Calculated properties

## As2 Fe1 K2 O8 in P-3, no. 147
r2SCAN+U results
electric field gradient (EFG) Vzz at potassium nuclei: -1.86 ×10²¹ V/m²
asymmetry parameter of the electric field gradient at K: 0.45
absolute value of eQV_zz/h at the potassium nucleus: 2.72 MHz
maximum potassium nuclear quadrupole resonance (NQR) frequency: 1.41 MHz
electric field gradient (EFG) Vzz at iron nuclei: -1.47 ×10²¹ V/m²
asymmetry parameter of the electric field gradient at Fe: 0.60

## ScZn3 in P63/mmc
DFT-r2SCAN results
smallest zinc–zinc separation d_min: 2.69 Å
distance between the nearest scandium and zinc atoms: 2.81 Å

## Mo4 Ta4 W5 in C2/m, no. 12
DFT-r2SCAN results
avg. Bader vol. (Ta): 15.4 Å^3
avg. Bader vol. (W): 17.3 Å^3
avg. Bader vol. (Mo): 16.1 Å^3

## Cs2 Ge1 S4 Zn1 in Fddd, no. 70
r2SCAN+SOC results
hole-band spin splitting: 0.00 meV
coefficient α of the SOC-induced valence-band spin splitting: 0.00 eV Å
conduction-band spin splitting: 0.00 meV
conduction-band spin-splitting coefficient α: 0.00 eV Å

## CaCr2Al20 in Fd-3m
DFT-r2SCAN results
formation energy: -0.11 eV atom⁻¹

## La3 P1 Se2 in C2/c, no. 15
r2SCAN+rVV10 results
5d orbital population per La atom (occupied states): 2.0
4f orbital population per La atom (occupied states): 0.2
DOS-weighted average of E − EF over occupied La 4f states: -2.42 eV
3p orbital population per P atom (occupied states): 3.8
DOS-weighted average of E − EF over occupied P 3p states: -2.75 eV
4p orbital population per Se atom (occupied states): 4.5

## Cl1 In1 O4 W1 in C2/m, no. 12
DFT-r2SCAN results
distance between the nearest tungsten and oxygen atoms: 1.77 Å
distance between the nearest indium and oxygen atoms: 2.13 Å
distance between the nearest indium and chlorine atoms: 2.53 Å

## Na6 O6 W1 in R-3, no. 148
DFT-r2SCAN results
SOC-corrected cohesive energy: 4.37 eV atom⁻¹